DFT results

Cu2NF (P-4m2); DFT (r2SCAN) (remark: doubtful); formation energy from the elements: -0.3 eV atom⁻¹
WTe2 (Pmn21); PBE+D3(BJ); formation energy from the elements: -0.1 eV atom⁻¹ [experimental value: formation enthalpy = -38 kJ/mol (single crystal, 298.15 K, fluorine combustion calorimetry)]
alpha-quartz SiO2 (P3121); DFT (LDA) (remark: doubtful: it includes the strain energy of another functional's geometry); formation energy from the elements: -3.1 eV atom⁻¹ [experimental value: formation enthalpy = -217.5 kcal/mol (quartz, 298 K)]
Mg2CdZn3O6 (R3); SevenNet-l3i5 (machine-learned potential); formation energy from the elements: -1.8 eV atom⁻¹